First-principles data

Compound & Symmetry & System & lab value & Functional & Remark & EA [eV] \\
\hline
monoclinic In$_4$Te$_2$SeS & Pm & isolated sheet, 1 layer & - & revPBE+D3(BJ) & - & 3.93 \\
(110)-oriented vacancy-ordered double perovskite cesium hexabromoplatinate surface & - & 15.6 Å film & - & PBE & - & 4.95 \\
InAlO3 & C2/m & (100) surface, 18.9 Å film & - & PBEsol & - & 4.19 \\
(11-20)-oriented rhombohedral Al$_4$P$_3$As surface & R3m & 3.9 Å film & - & PBE & - & 3.74 \\
(001)-oriented cubic magnesium oxide surface & Fm-3m & 6.3 Å film & MgO (Fm-3m): electron affinity = 0.85 eV & vdW-DF-cx & - & 1.38 \\
wurtzite InN & P63mc & (11-20) surface, 9.0 Å film & InN (P63mc): electron affinity = 5.8 eV (approximate) & r2SCAN & - & 4.87 \\
(001)-oriented c-silicon surface & - & 8.2 Å film, hydrogen-capped & - & r2SCAN & - & 3.59 \\
rhombohedral B$_4$N$_3$P & R-3m & isolated sheet, 5 layers & - & r2SCAN+D3(BJ) & doubtful & 2.93 \\
(11-20)-oriented trigonal InGaAlAs$_3$ surface & P3m1 & 4.1 Å film & - & LDA & - & 3.73 \\
(100)-oriented orthorhombic Cs$_4$PF surface & Pmn2$_1$ & 5.7 Å film & - & WC & - & 0.42 \\
(111)-oriented fluorite cadmium fluoride surface & Fm-3m & 9.3 Å film & CdF2 (fluorite, Fm-3m): electron affinity = 4 eV (single crystal, photoemission yield) & HSE06@PBE & - & 4.64 \\
WMoS4 & Cm & sheet, 1 layer & - & HSE06@PBE & - & 3.63 \\